With GGA-PBEsol, we obtain for an A-step kink (close-packed edge, square microfacet) on (111) terraces of rhodium (Rh) (No. 225) (unreconstructed kinked (9 7 13) surface with 8.9 Å terraces and a kink every 6.7 Å, mean over Rh sites with CN = 9 (r_cut = 3.20 Å)) a z − z_bulk (z along the outward normal of the vicinal surface) of -0.06 angstrom, a mean signed deviation of bond lengths from their bulk values of -0.9 % and an ε_d − E_F (occupied states only) of -2.61 eV.
With r²SCAN, we obtain for the (001) surface plane of titanium trialuminide (TiAl₃) (No. 139) (D022 structure, 17.1 Å slab, relaxed in the 1×1 cell, cut between atomic planes 2.14 Å apart, with Al outermost on one side and Ti and Al on the other, on the side cut with Al outermost, for the Al atom 2.10 Å below the outermost atom) (remark: r2SCAN probably overstates the clean faces' magnetism) an out-of-plane displacement Δz from the bulk site (positive outward) of -0.10 angstrom, a magnitude of the lateral shift from the unrelaxed bulk position of 0.00 angstrom, a q_Bader of -0.22 e and a d_min(Al-Ti) of 2.704 angstrom.
Calculations on the step along [001] on the (110) surface of RuAl (Pm-3m) (unreconstructed, one layer high, from the vicinal (320) surface with terraces 10.5 Å wide, lowest-energy edge termination in PBEsol at midway chemical potentials, whose least coordinated atom is Al with 8 neighbours, with 0.5 more Al atoms per period than the crystal and its terraces would have, for the Al atom with 8 neighbours within 3.09 Å) with GGA-PBEsol yield a z − z_bulk (z along the outward normal of the vicinal surface) of -0.13 angstrom and a mean signed deviation of bond lengths from their bulk values of -2.2 %.
Calculations on the surface step with line direction [010] on the (100) plane of iridium (Ir) (No. 225) (vicinal (301), 5.8 Å terraces, step height 1 ML, no reconstruction, Ir site with CN = 9 for r_cut = 3.25 Å) with GGA-PBEsol yield a z − z_bulk (z along the outward normal of the vicinal surface) of -0.04 angstrom, a mean signed deviation of bond lengths from their bulk values of -0.8 % and an ε_d − E_F (occupied states only) of -3.19 eV.